With r2SCAN+rVV10, we obtain for Y+Mo co-substituted Hf$_{0.5}$Zr$_{0.5}$O$_{2}$ with the tetragonal P42/nmc structure (cation-site fractions: 12.5% Y, 6.25% Mo) (stress-free, one quasi-random Hf13Zr13Y4Mo2O64 cell) (remark: this method missed its lab check; the tetragonal cell is distorted, and is tetragonal only on average) a mean static permittivity (at fixed strain) of 33.1, a lowest principal static permittivity (at fixed strain) of 23.3, a middle principal static permittivity (at fixed strain) of 35.7 and a highest principal static permittivity (at fixed strain) of 40.3.
With r2SCAN+rVV10 with PBEsol's Born charges and ε∞, we obtain for perovskite BaTiO3 with 1 Zn for Ti and 1 O vacancy in 8 formula units (lowest arrangement found, stress-free, space group Cm, pseudocubic axes a ≤ b ≤ c, single domain at 0 K and fixed strain) (remark: this method missed its lab check; the cell is polar, so this may be a frozen ferroelectric's response) a mean static permittivity of 67.0, a static permittivity along a of 84.4, a static permittivity along b of 84.4 and a static permittivity along c of 32.3.
With r2SCAN+rVV10, we obtain for monoclinic (P21/c) HfO2 with Al on 3.12% of the cation sites, Sc on 3.12% of the cation sites and compensating vacancies on 1.56% of the O sites (stress-free, one quasi-random Hf30AlScO63 cell) a mean static permittivity (at fixed strain) of 17.2, a lowest principal static permittivity (at fixed strain) of 14.6, a middle principal static permittivity (at fixed strain) of 18.1 and a highest principal static permittivity (at fixed strain) of 19.0.
With DFT (PBEsol), we obtain for polar orthorhombic (Pca21) HfO2 with Sc on 9.38% of the cation sites and V on 9.38% of the cation sites (stress-free, one quasi-random Hf26Sc3V3O64 cell) a mean static permittivity (at fixed strain) of 30.0, a static permittivity along the long axis a (at fixed strain) of 26.1, a static permittivity along b (at fixed strain) of 32.4 and a static permittivity along the polar axis c (at fixed strain) of 31.3.
Calculations on Eu-doped polar orthorhombic Hf$_{0.5}$Zr$_{0.5}$O$_{2}$ (Pca2₁) with Eu on 12.5% of cation sites and charge-compensating vacancies on 3.12% of O sites (stress-free, one quasi-random Hf14Zr14Eu4O62 cell) with r2SCAN+rVV10 yield a mean static permittivity (at fixed strain) of 24.3, a static permittivity along the long axis a (at fixed strain) of 20.8, a static permittivity along b (at fixed strain) of 24.4 and a static permittivity along the polar axis c (at fixed strain) of 27.7.
Calculations on Zn-doped polar orthorhombic Hf$_{0.5}$Zr$_{0.5}$O$_{2}$ (Pca2₁) with Zn on 3.12% of cation sites and charge-compensating vacancies on 1.56% of O sites ((111) film at +2% biaxial strain, one quasi-random Zr16Hf15ZnO63 cell) with DFT (PBEsol) (remark: not checked against measurements) yield a mean static permittivity (at fixed strain) of 27.2, a static permittivity normal to the film (at fixed strain) of 25.6, a mean optical permittivity of 5.27, a static permittivity along the long axis a (at fixed strain) of 22.5, a static permittivity along b (at fixed strain) of 29.6 and a static permittivity along the polar axis c (at fixed strain) of 29.4.
With DFT (PBEsol), we obtain for monoclinic (P21/c) HfO2 with Ca on 3.12% of the cation sites and Ta on 6.25% of the cation sites (stress-free, one quasi-random Hf29Ta2CaO64 cell) a mean static permittivity (at fixed strain) of 18.8, a lowest principal static permittivity (at fixed strain) of 15.2, a middle principal static permittivity (at fixed strain) of 19.5 and a highest principal static permittivity (at fixed strain) of 21.6.
Calculations on monoclinic HfO$_{2}$ (P21/c) with compensating vacancies on 3.12% of the O sites and 12.5 cat.% Y successively filling adjacent cation planes perpendicular to the b axis of the polar phase (stress-free, Hf28Y4O62 cell) with r2SCAN+rVV10 yield a mean static permittivity (at fixed strain) of 17.2, a lowest principal static permittivity (at fixed strain) of 14.9, a middle principal static permittivity (at fixed strain) of 18.0 and a highest principal static permittivity (at fixed strain) of 18.6.
With DFT-LDA, we obtain for tetragonal HfO$_{2}$ (P42/nmc) with cation sites 3.12% occupied by Sr and O sites 1.56% vacant for compensation and 3.12% vacant uncompensated (stress-free, one quasi-random Hf31SrO61 cell) (remark: the same calculation in r2SCAN+rVV10 missed its lab check; the tetragonal cell is distorted, and is tetragonal only on average) a mean static permittivity (at fixed strain) of 27.7, a lowest principal static permittivity (at fixed strain) of 22.4, a middle principal static permittivity (at fixed strain) of 29.0 and a highest principal static permittivity (at fixed strain) of 31.8.
With HSE06 hybrid DFT, we obtain for the P21/c monoclinic phase of ZrO$_{2}$ with La dopants on 12.5% of cation sites and W co-dopants on 6.25% (stress-free, one quasi-random Zr26La4W2O64 cell) (remark: the monoclinic phase is strongly distorted) a mean static permittivity (at fixed strain) of 26.8, a lowest principal static permittivity (at fixed strain) of 19.3, a middle principal static permittivity (at fixed strain) of 29.8 and a highest principal static permittivity (at fixed strain) of 31.3.
With DFT (PBEsol), we obtain for perovskite SrTiO$_{3}$ with 4 Sr replaced by Pb in a supercell of 8 formula units (one quasi-random cell, stress-free, space group P42mc, pseudocubic axes a ≤ b ≤ c, single domain at 0 K and fixed strain) (remark: the same calculation in r2SCAN+rVV10 missed its lab check; the cell is polar, so this may be a frozen ferroelectric's response; omits the quantum motion that keeps real SrTiO3 non-polar) a mean static permittivity of 138, a static permittivity along a of 187, a static permittivity along b of 187 and a static permittivity along c of 40.2.
With DFT-LDA, we obtain for Cd-substituted rocksalt MgO (8 Cd_Mg per 16-f.u. cell) (one quasi-random cell, stress-free, space group P1, pseudocubic axes a ≤ b ≤ c, single domain at 0 K and fixed strain) (remark: the same calculation in r2SCAN+rVV10 missed its lab check; the gap is narrow, which makes responses unsure; r2SCAN+rVV10 misses the rise in permittivity seen in real (Be,Mg)O films) a mean static permittivity of 22.0, a static permittivity along a of 20.8, a static permittivity along b of 21.3 and a static permittivity along c of 23.9.